{"compound": "monoclinic AuIrSe₄", "space_group": "P2/m", "method": "r2SCAN meta-GGA", "atomic volume [Å³/atom]": 22.1}
{"compound": "monoclinic Nb₂Se", "space_group": "C2/m", "method": "r²SCAN+rVV10", "theoretical density [g/cc]": 7.90, "energy relative to competing phases [meV/atom]": -22, "cohesive energy (E_coh) [eV per atom]": 6.05, "DOS(E_F) [per eV per atom]": 0.51}